Sr2FePbO6 (space group I4/m) by LDA (remark: not the ground state) → density of states within about 0.2 eV of the Fermi level 0.439 states/eV per atom, spin polarisation near the Fermi level -64.07 %, largest spin moment on one atom 2.387 μB
CoCuK2H6 (space group P-3m1) by PBEsol → shear modulus (Hill average) 16.82 GPa, Young's modulus (Hill average) 42.48 GPa, elastic constant C11 46.24 GPa, elastic constant C12 14.67 GPa, elastic constant C13 1.58 GPa